WC (No. 187), Au dissolved, rich limits from the elemental reference phases or the onset of spontaneous vacancy formation, neglecting secondary compound phases; optB86b-vdW on r2SCAN geometries (remark: not checked against measurements); equilibrium interstitial diffusion activation energy Q in the W-rich limit, measured from its lowest-energy site: 10.26 eV; equilibrium interstitial diffusion activation energy Q in the C-rich limit, measured from its lowest-energy site: 10.75 eV